DFT-PBEsol predicts that orthorhombic Co6Al5Ge (space group No. 65) has a calculated band gap of 0.00 eV. HSE12 predicts that the (11-20) surface plane of hexagonal IrZnIn2 (space group No. 194) (slab thickness = 11.1 Å) has a calculated band gap of 0.00 eV. r2SCAN+D3(BJ)-ATM predicts that the (110) surface of MgY2Sc (space group P4mm) (9.9 Å film) has a calculated band gap of 0.00 eV. DFT-HSE06 gives the (010) surface plane of monoclinic YSc2Hf3N6 (space group No. 12) (slab thickness = 4.8 Å) a calculated band gap of 0.00 eV. revM06 predicts that rhombohedral Cs2Rb3CuSb2 (space group No. 160) has a calculated band gap of 2.54 eV. DFT-PBEsol predicts that the (100) surface plane of tetragonal Ba2AgSbO6 (space group No. 87) (slab thickness = 8.4 Å) (remark: doubtful: the gap is so narrow that the bands may be crossed or inverted) has a calculated band gap of 0.11 eV. DFT-PBEsol gives the (100) surface plane of tetragonal CaMnRuGe2 (space group No. 119) (slab thickness = 8.0 Å) a calculated band gap of 0.00 eV. DFT-r2SCAN gives the (001) surface plane of orthorhombic NiTi2O5 (space group No. 63) (slab thickness = 9.8 Å) a calculated band gap of 1.62 eV. HISS gives the (110) surface plane of orthorhombic Co2Pt2Cu (space group No. 44) (slab thickness = 6.4 Å) a calculated band gap of 0.00 eV. vdW-DF2 predicts that the (11-20) surface plane of rhombohedral B4P2AsSb (space group No. 160) (slab thickness = 8.4 Å) has a calculated band gap of 0.46 eV. HISS+SOC gives the (010) surface plane of monoclinic ordered Mg0.5Cd0.5Se (space group No. 8) (slab thickness = 8.5 Å) a calculated band gap of 3.24 eV. DFT-HSE06 predicts that the (110) surface plane of tetragonal Pd4NiAl5 (space group No. 123) (slab thickness = 6.3 Å) has a calculated band gap of 0.00 eV. DFT-PBEsol gives the (11-20) surface plane of hexagonal BaAuO2 (space group No. 194) (slab thickness = 4.2 Å) (remark: doubtful: a missing or small moment may come from starting with too little spin, or none) a calculated band gap of 0.00 eV. HSE03 gives TaTiSi (space group P4/mbm) a calculated band gap of 0.00 eV. HISS predicts that a slab cut parallel to the (100) plane of Ti2Nb3Ru5 (≈13-Å-thick layer, film plane {211} in the underlying cubic frame) has a calculated band gap of 0.00 eV. DFT-PBEsol gives the (101) surface plane of tetragonal SrNi4In2 (space group No. 140) (slab thickness = 11.0 Å) a calculated band gap of 0.00 eV.